CdIn2GeAs4 (I-42m); GGA-PBEsol; volume 26.5 Å³ per atom
Sn2C (Fm-3m); GGA-PBEsol; volume 20.4 Å³ per atom
SnPb5SeTe5 (Cm); r²SCAN; volume 33.6 Å³ per atom
LaScAl2O6 (P-3m1); GGA-PBEsol; volume 11.8 Å³ per atom
Mo3Co3Al2 (R32); r²SCAN; volume 13.2 Å³ per atom
Ni4BPb (P4/mmm); GGA-PBEsol; volume 12.7 Å³ per atom
Y4SeTe2 (R-3m); r²SCAN; volume 29.1 Å³ per atom
ZnCuAl4O8 (F-43m), at 4 GPa; SevenNet-0 (machine-learned potential); volume 9.6 Å³ per atom